Computed values

Task: estimate the PET-OMat-S (machine-learned potential) result for Ag1 Zn2 Zr1 in Fm3̄m, #225.
Answer: E_form -0.2 eV/atom

Q: What does r²SCAN+rVV10+SOC give for neutral ruthenium on the aluminum site in Al12 Ru1 in Im3̄, #204 (26-atom cell)?
A: The DOS near E_F (about ±0.4 eV) is 0.321 states/eV per atom.

Q: What does optB88-vdW give for a neutral Mn-on-Nb antisite (site 4 of 5) in Nb14WMn in P4/mmm (32-atom cell, from the pure elements) (remark: doubtful: it includes the strain energy of another functional's geometry)?
A: The energy of formation is 0.0 eV.

Task: estimate the GGA-PBEsol result for Rh1 Ta4 in I4/m, #87.
Answer: mean atomic volume 17 Å3/atom

Q: What does r²SCAN+rVV10 give for an iron dopant on a titanium site in beta-Al₂TiO₅ in Cmcm, #63 (1 in 6)?
A: The energy of substitution is 6.1 eV.

Q: What does r2SCAN meta-GGA give for K2 Li2 O4 Rh1 in C2/m, #12?
A: The calculated maximum bandgap in the neighbourhood of the Fermi energy is 1.202 eV and the calculated highest occupied to lowest unoccupied eigenvalue gap is 0.022 eV.

Task: estimate the r²SCAN+SOC result for Ir1 Yb1(1 1 0) surface in Pm3̄m, #221 (13.9 Å film) (remark: doubtful: it includes the strain energy of another functional's geometry).
Answer: γ_surf 1.6 J/m2

Q: What does DFT-LDA give for an ultrathin sheet of Ta1 Te8 Zr3 in R3̄m, #166 (1 layer) (remark: doubtful: it includes the strain energy of another functional's geometry)?
A: The E_form is -0.6 eV/atom.

Task: estimate the GGA-PBEsol result for a neutral Si vacancy (4-fold site) in Ca2Ni4InSi3 in P-4m2 (30-atom cell, from the pure elements).
Answer: energy of formation 1.6 eV

Task: estimate the HSE06 hybrid DFT result for Ba1 Ge1 Sn2 in I4̄2m, #121.
Answer: E_form -0.4 eV/atom

Q: What does SG4 give for C3 Nb2 Ta1 in P4/nmm, #129?
A: The DOS near E_F (about ±0.4 eV) is 0.338 states/eV per atom.

Task: estimate the PBEsol+DMFT result for a (0001) film of Co2Se3 (about 10 Å thick, with Cr for the outermost Co).
Answer: largest lasting magnetic moment of any d shell in the paramagnetic regime 3.017 Bohr magnetons and largest unscreened (instantaneous) d-shell local moment 3.290 Bohr magnetons

Task: estimate the r²SCAN+SOC result for Br2 Cl1 Cs3 in P3̄m1, #164 (remark: doubtful).
Answer: hole conductivity effective mass (directional harmonic mean) 2.278 m0

Task: estimate the GGA-PBEsol result for neutral cadmium on the sodium site (site 2 of 2) in Cd1 Cl6 Na2 Sn1 in R3, #146 (30-atom cell).
Answer: total magnetization of the cell 1 Bohr magnetons and maximum atom-resolved spin moment 0.351 Bohr magnetons

Task: estimate the r²SCAN+D3(BJ)-ATM result for a tellurium dopant on an antimony site (site 2 of 2) in S2 Sb1 in C2/m, #12 (1 in 12).
Answer: calculated maximum bandgap in the neighbourhood of the Fermi energy 0.853 eV and calculated highest occupied to lowest unoccupied eigenvalue gap 0.000 eV

Q: What does HSE06 hybrid DFT give for Ir1 O12 Ru1 Sr8 in R3̄, #148?
A: The maximum atom-resolved spin moment is 2.100 Bohr magnetons.